Computed values

Q: What does r2SCAN molecular dynamics give for the recoil ejection of Cl from the surface of Cl-modified Si(100) (3.4 Cl atoms/nm² added to the clean p(2×2) buckled-dimer surface) (single trajectory, topmost Cl bonded to 1 surface Si atom and given 5.085 eV of kinetic energy along the outward normal, 1.18 nm² supercell, T = 0 K)?
A: The greatest force pulling the Cl back is 2.68 eV/Å, the rise of the Cl at the greatest force is 0.60 Å, the angle of its flight from the normal (as the Cl comes clear) is 19 degrees, the kinetic energy of its lateral motion (as the Cl comes clear) is 0.06 eV, the kinetic energy of the slab (as the Cl comes clear) is 0.33 eV and the largest displacement in the slab (as the Cl comes clear) is 0.54 Å.

Task: estimate the r2SCAN molecular dynamics result for the recoil ejection of Cl from the surface of Cl-modified Cu(110) (2.8 Cl nm⁻² added to the bare surface) (single recoil event of 4.061 eV, outermost Cl knocked outward at 0° to the surface normal, 2 Cl-Cu bonds to the substrate, 0.72 nm² supercell at 0 K).
Answer: greatest force pulling the Cl back 2.10 eV/Å, rise of the Cl at the greatest force 0.67 Å, angle of its flight from the normal (as the Cl comes clear) 3 degrees, kinetic energy of its lateral motion (as the Cl comes clear) 0.00 eV, kinetic energy of the slab (as the Cl comes clear) 0.10 eV and largest displacement in the slab (as the Cl comes clear) 0.15 Å

Q: What does r2SCAN molecular dynamics give for the recoil ejection of Cl from the surface of α-quartz SiO2(0001) with 9.7 geminal silanols per nm², then modified (OH replaced by Cl: 0.7 per nm²) (single trajectory, topmost Cl bonded to 1 surface Si atom and given 6.31 eV of kinetic energy along the outward normal, 1.44 nm² supercell, T = 0 K)?
A: The greatest force pulling the Cl back is 2.93 eV/Å, the rise of the Cl at the greatest force is 0.81 Å, the angle of its flight from the normal (as the Cl comes clear) is 24 degrees, the kinetic energy of its lateral motion (as the Cl comes clear) is 0.15 eV, the kinetic energy of the slab (as the Cl comes clear) is 0.25 eV and the largest displacement in the slab (as the Cl comes clear) is 0.60 Å.